First-principles data

layered hexagonal Al$_{0.75}$Sc$_{0.25}$N with Si donors on 6.25% of the cation sublattice and compensating metal-site vacancies on 2.08% of it, flat layers imposed, wz (0001) in-plane lattice, ε$_{∥}$ = -3%, 1 SQS, Al$_{32}$Sc$_{12}$Si$_{3}$N$_{48}$
functional: r2SCAN+rVV10
remark: not checked against measurements
lattice constant a: 3.116 Å
lattice constant c: 4.719 Å